Calculated properties

## Zr2TaC3 [P-3m1]
HSE06 results
formation energy: -0.96 eV/atom